First-principles data

We ran r²SCAN on LiMo2N3 in P6322, #182 and found that its net magnetization is 0.00 Bohr magnetons per atom.
We ran r²SCAN on LiYGaPN4 in I-4, #82 and found that its net magnetization is 0.00 Bohr magnetons per atom.
We ran r²SCAN on K4WTcSb2F24 in Pmmm, #47 (remark: the magnetic order is undecided) and found that its net magnetization is 0.09 Bohr magnetons per atom.
We ran r2SCAN+rVV10 on Hg in Fm-3m, #225 and found that its net magnetization is 0.00 Bohr magnetons per atom.